DD-r2SCAN + one-dimensional multiphonon theory with HSE06 coupling gives Os on the Si site (Os_Si) in beta-Si3N4 (P63/m, #176) (μ_tot(q = -4) = 2 μB, μ_tot(q = -5) = 1 μB, q = -5 in a metastable atomic configuration) (remark: one charge is never the lowest (negative U); the spin is unsure; an unsure charge correction; the repulsion is overstated; such values missed their lab check badly, and real capture can be far faster) a direct multiphonon electron capture cross-section at 300 K, charge state -4 of 2.1e-23 cm². transition-state theory on r2SCAN+rVV10 predicts that the etch step (*O)SiF3 + HF(g) → *OH + SiF4(g) (HF breaking the last Si-O back bond; once the site has reacted with 1 HF) on low-quartz SiO2 (0001) surface capped with F at 9.7 atoms per nm² (1.44 nm² slab model) (remark: this method missed its lab check on barriers) has a log10 of the reaction rate per free site in s⁻¹ from the gas phase at 1 Torr and 25 °C of -10.4, a log10 of the reaction rate per free site in s⁻¹ from the gas phase at 1 Torr and 250 °C of -5.2, a log10 of the reaction rate per free site in s⁻¹ from the gas phase at 1 Torr and 600 °C of -2.3, a log10 of the forward rate constant (s⁻¹) at 25 °C, starting from the adsorbed reactant of -5.9, a log10 of the forward rate constant (s⁻¹) at 250 °C, starting from the adsorbed reactant of 1.2 and a log10 of the forward rate constant (s⁻¹) at 600 °C, starting from the adsorbed reactant of 5.0. r2SCAN on HSE06 geometries gives Y on Ti's site in anatase TiO2 (I41/amd) (charge +1, spin 1, about D2d symmetry, nucleus: Ti with 6 O at 1.83 to 2.14 Å, 2.14 Å from the atom with the most spin, mean of 4 alike) (remark: a lower, rearranged state exists) an e²qQ/h of ⁴⁷Ti of 28.1 MHz and a net spin within the atom's Voronoi cell of -0.021 electrons. r2SCAN+rVV10 gives HfO2 (polar orthorhombic Pca2₁) doped with Mg on 3.12% of the cation sublattice and charge-balanced by vacancies on 1.56% of O sites ((001)-oriented film at 0% epitaxial strain, biaxial, one Hf31MgO63 special quasirandom structure, uniform switching through the t-phase) (remark: this method missed its lab check; the tetragonal structure is distorted; real films switch at far lower fields) an intrinsic coercive field from max. dE/dP along the path, forward switching of 17.2 MV/cm and a backward intrinsic coercive field (maximum-slope estimate from the switching path) of 15.4 MV/cm. r2SCAN meta-GGA gives the (211) twin boundary in θ-CuAl2 (remark: may include another fault beside the boundary) a minimum Al–Al separation of 2.63 angstrom, a d_min(Al-Cu) of 2.45 angstrom and a minimum Cu–Cu separation of 2.38 angstrom. r2SCAN ΔSCF on r2SCAN+rVV10 geometries gives a C atom (in C8H10O2Ru; bonded to O and Ru, and to 3 Ru of the surface; one of 2 alike) of the adsorbed product of the step Ru(dmbd)(CO)3 → Ru(dmbd)(CO)2* + CO* (dmbd = 2,3-dimethylbutadiene) on bare Ru(0001) (coverage 0.99 per nm²) (remark: not checked against measurements; the product may have lower forms) a C 1s CLS with the bare-surface work function added, vs. gaseous Ru(dmbd)(CO)3 (C site bonded to O and Ru) of -2.78 eV, an initial-state part of the C 1s shift (relative to C bonded to O and Ru in gaseous Ru(dmbd)(CO)3, after adding the adsorbate-free surface's work function) of 0.42 eV and a final-state (screening) part of the C 1s shift (relative to C bonded to O and Ru in gaseous Ru(dmbd)(CO)3, after adding the adsorbate-free surface's work function) of -3.20 eV. r2SCAN + T-matrix and Boltzmann transport gives Cu on Ga's site in zinc-blende GaP (F-43m) (charge -2, no free-carrier scattering, 1e20 defects/cm³) (remark: this method missed its lab check on dopants that give free carriers; the defect's scattering is probably a little low; the change in the bonds probably reaches beyond the atoms calculated) a lattice thermal conductivity at 300 K with defect scattering from force-constant changes only of 80.2 W/m·K. DFT (PBEsol) gives t-ZrO2:Sr (P42/nmc) with 3.12% Sr on the cation sublattice and 1.56% charge-compensating V_O on the O sublattice (epitaxially strained to the (111) plane of the polar phase at -3% biaxial strain, in its own lowest-energy orientation, single Zr31SrO63 SQS) (remark: not checked against measurements; the tetragonal cell is distorted, and is tetragonal only on average) a ⟨ε_∞⟩ of 5.30.